DFT results

Pb7SSe3Te3 [Cm]
functional: PBEsol
remark: doubtful: the gap is so narrow that the bands may be inverted
average electron effective mass: 0.13 m_e

pyrochlore Pb2Ta2O7 [Fd-3m]
functional: r²SCAN
average electron effective mass: 0.96 m_e

WSSe [P-3m1], +1.5% uniaxial strain along [11-20]
functional: optB88-vdW
mean atomic volume: 20.0 A^3/atom

Sr2H3NO6 [P-62m]
functional: LDA
average electron effective mass: 2.31 m_e

InGa3PAs3 [Pmm2], -1.5% [010] uniaxial strain
functional: PBE
maximum distance from In to its first-shell neighbors: 2.637 Å
average transverse strain: 0.346 %

scandium silver copper chloride (Sc2AgCuCl8) [P-4]
functional: SevenNet-l3i5 (machine-learned potential)
mean atomic volume: 30.5 A^3/atom

tin oxide (Sn5O6) [P21/c]
functional: vdW-DF-cx
average electron effective mass: 0.67 m_e

PbZrO3 [Amm2], -2% biaxial strain in the (001) plane
functional: vdW-DF
average electron effective mass: 0.38 m_e

sodium platinum hydride (Na2PtH6) [Fm-3m], (001) biaxial strain, ε_∥ = +3%, ε_⊥ = 0
functional: HSE06@PBE
calculated minimum direct band gap: 5.273 eV

SnCdSSe, sheet, -0.8% in-plane biaxial strain
functional: LDA
energy difference ΔE with respect to the unstrained lattice: -1.003 meV per atom
mean in-plane 2D stress (positive = tensile): 0.410 N/m

PdAg3Cu2Sn2 [Pm], +1% biaxial strain in the (100) plane, other dimensions held
functional: PBEsol
density of states within about 0.2 eV of the Fermi energy: 0.319 states/eV per atom
energy difference ΔE with respect to the unstrained lattice: 2.385 meV per atom
average in-plane normal stress (+ tensile, − compressive): 2.474 GPa

platinum selenide (PtSe2), sheet, uniaxially strained in-plane by +2.4%, normal to a shortest lattice vector, remaining dimensions unchanged
functional: PBEsol
remark: doubtful
average electron effective mass: 0.28 m_e